C_Sb in gallium antimonide (GaSb) (charge -1, no free-carrier scattering, 1e20 defects/cm³) was studied in PBEsol (partly with r2SCAN force constants) + T-matrix and Boltzmann transport (remark: the same calculation in r2SCAN missed its lab check on dopants that give free carriers; the defect's scattering is probably a little low; the host's gap nearly or wholly closes in this functional), where its lattice thermal conductivity at 300 K (with only the defect's force-constant change) equals 20.6 W/(m K).
Within optB88-vdW//rev-vdW-DF2, the elementary step WHCl4* + H* → WCl4* + H2* on W(110) (remark: this method puts whole depositions too far uphill) is found to have a reaction energy (each species adsorbed separately) of 0.73 eV.
the solution-phase equilibrium C2H7NO + [Ru(H2O)6]²⁺ ⇌ [Ru(C2H7NO)(H2O)4]²⁺ + 2 H2O (solvent: water) (ligand, in any protonation state: ethanolamine) was studied in r2SCAN-D4/SMD//B3LYP-D4 with no outer waters (remark: the same calculation in ωB97M-V/SMD missed its lab check; the method's mean absolute error on like measurements is 8.8 log units), where its log10 of the binding constant at 25 °C equals 13.3.
the elementary step CH2CCHCH* + O* → CHCHCCH* + OH* on Ru(10-15) was studied in rev-vdW-DF2 (remark: this method missed its lab check), where its activation barrier from the separately adsorbed reactants equals 1.34 eV.
As in place of one Al atom 2.4 Å below the Al(111) surface was studied in RPBE on rescaled rev-vdW-DF2 geometries (remark: the same calculation in rev-vdW-DF2 missed its lab check on pure metals), where its substitution energy (As taken from gaseous AsH3 minus 3/2 H2, Al returned to solid Al) equals 0.08 eV and its segregation energy (from the like site 4.7 Å deep, negative if this site is favored) equals -0.08 eV.
Within ωB97M-V/SMD//B3LYP-D4, the aqueous reaction H3PO4 + Ge(OH)3(OGeF3) → P(O)(OH)2(OGeF3) + Ge(OH)4 (undissociated molecules at 1 mol/L in pure water, no explicit solvent) (remark: checked against only a few measurements) is found to have a Gibbs energy of reaction at 25 °C of 15.2 kJ/mol and an electronic energy of reaction of 18.3 kJ/mol.
Within PBE0-D3(BJ)/SMD//B3LYP-D4 with no outer waters, the aqueous conversion of [In(C2H3N3)(H2O)5]³⁺ (octahedral, singlet, ligand bound by 1 ring N, protonated at ring N) to [In(C2H3N3)(H2O)6]³⁺ (pentagonal bipyramidal, singlet, ligand bound by 1 ring N, protonated at ring N) (balanced by liquid water; ligand, in any protonation state: 1,2,4-triazole) (remark: not checked against measurements) is found to have a standard Gibbs energy change at 25 °C of 14.9 kJ/mol.
Within r2SCAN meta-GGA, yttrium rhenium boride (Y3ReB7) (space group Cmcm) (r2SCAN structure, axes a < c < b) is found to have a product ρλ of resistivity and mean free path (constant mean free path, along a) of 25.7 ×10⁻¹⁶ Ω m², a product ρλ of resistivity and mean free path (constant mean free path, along b) of 46.1 ×10⁻¹⁶ Ω m², a product ρλ of resistivity and mean free path (constant mean free path, along c) of 47.2 ×10⁻¹⁶ Ω m² and a product ρλ of resistivity and mean free path (constant mean free path, from the conductivity's mean over directions) of 36.7 ×10⁻¹⁶ Ω m².
polar orthorhombic (Pca21) ZrO2 with Pb on 3.12% of the cation sites and compensating vacancies on 1.56% of the O sites (stress-free, one quasi-random Zr31PbO63 cell, single domain, axis 1 the long one and 3 along the polarization as counted from fluorite) was studied in r2SCAN meta-GGA (remark: not checked against measurements), where its piezoelectric constant d33 equals -1.5 pm/V, its piezoelectric constant d31 equals -3.9 pm/V, its piezoelectric constant d32 equals -3.8 pm/V, its piezoelectric constant d15 equals -3.9 pm/V, its piezoelectric constant d24 equals 8.6 pm/V and its piezoelectric constant d33,f of a clamped film (along c) equals -3.75 pm/V.
Within r2SCAN with HSE06 band edges, Si_O in β-gallium(III) oxide (on the 4i site with 3 Ga neighbours at a mean 1.87 Å, in the growth that favours it most, with chemical potentials relative to the elements of -2.33 eV for Si and -3.37 eV for O) (remark: a lower state may be missing; not checked against measurements) is found to have a formation energy with Fermi level at valence band top (charge +2) of -0.37 eV, a formation energy with Fermi level at valence band top (charge +1) of 3.46 eV and a formation energy with Fermi level at valence band top (charge 0) of 6.23 eV.
Within r2SCAN meta-GGA, B on Si's site in MoSi2 (space group I4/mmm) is found to have a relaxation volume (225-site supercell) of -5.4 Å³, a distance from the defect atom to the nearest Si atom of 2.38 Å, a displacement of the B defect atom from the center of its site of 0.14 Å and a Bader charge of the B defect atom of -0.55 e.
the formation of [In(C2H7NO)2(H2O)2]³⁺ from [In(C2H7NO)(H2O)4]³⁺ and C2H7NO in aqueous solution with release of 2 H2O (ligand, in any protonation state: ethanolamine) was studied in ωB97M-V/SMD//B3LYP-D4 with 12 explicit outer waters (remark: this method missed its lab check; the method's mean absolute error on like measurements is 1.8 log units; a structure keeps a stray imaginary mode), where its log10 of the binding constant at 25 °C equals 3.4 and its standard Gibbs energy of reaction at 25 °C equals -19.4 kJ/mol.